Computed values

Compound  Space group  System  Method  Electron affinity (EA) [eV]
cubic barium zirconate(1 0 0) surface  Pm-3m  BaO-terminated, with ZrO2 beneath, from the bulk band edges  HSE06  -0.06